Calculated properties

With r2SCAN ΔSCF, we obtain for the Cu$_{i}$–Ba$_{Hf}$ complex in monoclinic HfO$_2$ (charge -3, atom: Ba with 7 O at 2.39 to 2.63 Å and 1 Cu at 2.97 Å, part of the defect) (remark: such values missed their lab check, which had only other elements) a core-level Ba 3d binding-energy shift (relative to Ba on Hf's site at charge -2) of -0.05 eV, an initial-state part of the Ba 3d shift (relative to Ba on Hf's site at charge -2) of 0.07 eV and a final-state (screening) part of the Ba 3d shift (relative to Ba on Hf's site at charge -2) of -0.12 eV.